First-principles data

Compound  Symmetry  System  Theory  Change in volume [%]
rhombohedral V3MnLi2O8  R3m, no. 160  external pressure of 2 GPa  PBE  -1.484
C40 CrSi2  -  external pressure of 4.5 GPa  PBE  -2.163
hexagonal CdPbTe2  P-6m2, no. 187  external pressure of 1.5 GPa  rev-vdW-DF2  -6.632
tetragonal SnGeSi6  P-42m, no. 111  external pressure of 2 GPa  PBE  -2.481
tetragonal AlBi2Pd3I2  I-4m2, no. 119  external pressure of 1.5 GPa  PBE+D3(BJ)  -2.967
tetragonal In2SbAs  P-4m2, no. 115  external pressure of 4 GPa  PBE  -7.614
tetragonal BiLi2SbO6  P4/m, no. 83  external pressure of 6 GPa  PBE  -4.523
tetragonal TaSbO5  I4mm, no. 107  external pressure of 7.5 GPa  PBEsol  -5.753